With r2SCAN+rVV10, we obtain for the band of the Hf-O stretch of O bonded to Hf and Si (the higher in wavenumber of 2 such; one mode per cell) at the reacting site after the step O-H* + SiH3(NSi2H6) → O-SiH3* + disilazane on hydroxyl-terminated monoclinic HfO2(-111) with 2.3 terminal and 2.3 bridged OH per nm² (cell area 1.3 nm²) (remark: the product may have lower forms) an average interatomic distance in the bonds that stretch of 2.029 angstrom, an axial component of the bond's Cartesian interatomic force constant of 11.4 eV/Å² and a band composition (share of the assigned motion) of 51 %.
With r2SCAN+rVV10, we obtain for the band of the symmetric C-H stretch of CH2 bonded to C and N (mixed with the symmetric C-H stretch of CH3 bonded to C; 2 modes per cell) at the reacting site after the step O-SiMe3* + SiH2(NEt2)2 → O-SiH2(NEt2)* + SiMe3(NEt2) (earlier: SiMe3(NMe2) binds at O-H and loses NMe2 as HNMe2) on hydroxylated (101) face of α-cristobalite SiO2 with 4.9 OH nm⁻² present as single silanols (cell area 1.6 nm²) (remark: the product may have lower forms) an average interatomic distance in the bonds that stretch of 1.097 angstrom, an axial component of the bond's Cartesian interatomic force constant of 28.6 eV/Å² and a band composition (share of the assigned motion) of 73 %.